{"formula": "Ca₆BiSbN₂", "sg": "Fm-3m, no. 225", "xc": "r²SCAN+rVV10", "net magnetic moment μ [μB/atom]": 0.0}
{"formula": "NaAgCu₂O₄", "sg": "P2/m, no. 10", "xc": "r²SCAN+U", "largest site-resolved magnetic moment [Bohr magnetons]": 0.52, "volume magnetization μ0M [T]": 0.14, "magnitude of the spin polarisation P at the Fermi energy [%]": 9, "energy advantage of parallel spin alignment over the best alternative arrangement [meV per magnetic atom]": 8}
{"formula": "SrBiCoTiO₆", "sg": "P4mm, no. 99", "case": "(111)-oriented surface", "xc": "DFT-r2SCAN", "remark": "may be polar", "surface energy per unit area [J/m²]": 0.9}
{"formula": "ZnMnS₂", "sg": "P-4m2, no. 115", "xc": "DFT-r2SCAN", "enthalpy of formation [eV per atom]": -1.0}